Calculated properties

PBEsol predicts that monoclinic ordered Ge0.1Si0.9 (Cm, monoclinic) (uniaxial strain ε = +1% along [010]) has an effective mass of electrons of 0.27 m_e.